Computed values

| Formula | System | Theory | Remark | Result |
|---|---|---|---|---|
| zinc-blende InP | Ti_{In}, charge +1, no free-carrier scattering, 1e20 defects/cm³ | PBEsol (partly with r²SCAN force constants) + T-matrix and Boltzmann transport | the same calculation in r2SCAN missed its lab check on dopants that give free carriers; the defect's scattering is probably a little low | mean phonon-defect scattering rate from the force-constant change alone (0.5 THz) 0.082 ns⁻¹; mean phonon-defect scattering rate from the force-constant change alone (1 THz) 2.5 ns⁻¹; mean phonon-defect scattering rate from the force-constant change alone (1.5 THz) 24 ns⁻¹; mean phonon-defect scattering rate from the force-constant change alone (2 THz) 51 ns⁻¹; mean phonon-defect scattering rate from the force-constant change alone (3 THz) 4.5 ns⁻¹ |
| periclase (MgO) | Cr_{Mg}, charge +1, 3 unpaired electrons, no free-carrier scattering, 1e20 defects/cm³ | r²SCAN + T-matrix and Boltzmann transport | this method missed its lab check on dopants that give free carriers; the defect's scattering is probably a little low; leaves out scattering by the defect's spin or reorientation | mean phonon-defect scattering rate from the force-constant change alone (2 THz) 0.012 ns⁻¹; mean phonon-defect scattering rate from the force-constant change alone (3 THz) 0.061 ns⁻¹; mean phonon-defect scattering rate from the force-constant change alone (4 THz) 0.22 ns⁻¹; mean phonon-defect scattering rate from the force-constant change alone (6 THz) 2.6 ns⁻¹; mean phonon-defect scattering rate from the force-constant change alone (8 THz) 22 ns⁻¹; mean phonon-defect scattering rate from the force-constant change alone (12 THz) 76 ns⁻¹ |